We ran r²SCAN+rVV10 on the (102) face of monoclinic ordered CoAsTe₀.₅Se₀.₅ (#4) (no spin) and found that its specific surface energy is 1.21 J/m2.